Calculations on Li6UO6 [R-3m] (+3% biaxial strain in the (0001) plane, other dimensions held) with PBEsol (remark: without LO-TO splitting) yield an ω<sub>max</sub>(Γ) of 682 cm⁻¹. Calculations on KReBr<sub>6</sub> [R-3] with revTPSS yield a net magnetization of 0.2 μB per atom. With LDA, we obtain for Nb<sub>2</sub>TiSiC<sub>4</sub> [P3m1] a near-Fermi-level density of states (DOS, window half-width ≈ 0.2 eV) of 0.454 states/eV per atom. Calculations on WV2O6 [C2] with PBEsol (remark: not the ground state) yield an average V-site bond length (4 nearest neighbors) of 1.827 Å. Calculations on CsLuZnF<sub>6</sub> [P312] with DD-r2SCANH yield a calculated band gap E<sub>g</sub> of 11.3 eV. Calculations on Np [P4/nmm] (+2% biaxial strain in the (001) plane) with r2SCAN yield a lowest q = 0 optical phonon frequency ν<sub>opt</sub> (minus sign if imaginary) of 75.38 cm⁻¹. Calculations on In<sub>5</sub>AlP<sub>4</sub>As<sub>2</sub> [P3m1] (+1% (11-20) biaxial strain) with GFN1-xTB (tight binding) yield an atomic volume of 26 Å^3/atom. With LDA, we obtain for PbSnZn<sub>2</sub>S<sub>4</sub> [R3m] an atomic volume of 20 Å^3/atom. With r2SCAN, we obtain for Sr<sub>2</sub>BiSbO<sub>2</sub>Te<sub>3</sub> [Cm] a ΔH<sub>f</sub> of -1.5 eV/atom. With AK13, we obtain for CdMoF<sub>6</sub> [R-3] a largest single-site spin moment (m<sub>max</sub>) of 1.845 μB. With LDA, we obtain for TiPdNi<sub>4</sub> [F-43m] a calculated band gap E<sub>g</sub> of 0.0 eV. With RPA@r2SCAN, we obtain for TiNbN2 [R-3m] a ΔH<sub>f</sub> of -1.4 eV/atom. Calculations on ScHf<sub>3</sub>C<sub>2</sub>S<sub>2</sub> [P3m1] with WC yield a calculated band gap E<sub>g</sub> of 0.0 eV. With optB86b-vdW, we obtain for C8H6N2O2S4 [P-1] (at 1.5 GPa) a hole effective mass m<sub>h</sub>* harmonically averaged over directions of 0.671 m_e. With B3LYP, we obtain for YAuOS [Cmme] a calculated lowest direct bandgap of 1.676 eV. With r2SCAN, we obtain for GdCuO2 [R-3m] a K<sub>0</sub> of 125 GPa. Calculations on Al<sub>3</sub>BNP<sub>3</sub> [Cm] (+1% (010) biaxial strain) with HSE06 yield a calculated lowest direct bandgap of 0.834 eV and a median optical transition energy of 5.781 eV. Calculations on Sn3Te4 [C2/m] with r2SCAN (remark: doubtful) yield a ΔH<sub>f</sub> of -0.2 eV/atom. Calculations on silver tetrachloroaurate [C2/m] (under uniaxial strain of +4.5% in the [001] direction, other dimensions fixed) with evGW0@r2SCAN yield a calculated band gap E<sub>g</sub> of 3.4 eV. Calculations on In<sub>5</sub>GaAlN<sub>7</sub> [R3m] with GFN1-xTB (tight binding) yield an atomic volume of 13 Å^3/atom. With BEEF-vdW, we obtain for Hf<sub>2</sub>Rh [I4/mmm] an atomic volume of 19 Å^3/atom. Calculations on NbMo<sub>2</sub>SiC<sub>4</sub> [P3m1] (40% unlike-species pairs, P3m1 ordering) with HSE06 yield a near-Fermi-level density of states (DOS, window half-width ≈ 0.4 eV) of 0.403 states/eV per atom. Calculations on Zr7Rh6 [R-3m] with PBEsol yield a ΔH<sub>f</sub> of -0.7 eV/atom. Calculations on CrFe2Ni9 [P4/mmm] with LDA yield a ΔH<sub>f</sub> of 0.0 eV/atom.